1. six-coordinate site of α-AlF3(01-12), reaction Al* + 3 F* + 2 Htfac(g) → Al vacancy + AlF(tfac)2(g) + 2 HF(g) (tfac = trifluoroacetylacetonate) at a top Al atom (originally bonded to 6 F), 1.92 nm² cell: ωB97M-V//r2SCAN+rVV10 (remark: r2SCAN+rVV10 missed its lab check on which materials etch) overall reaction energy, normalised to the number of atoms removed 4.37 eV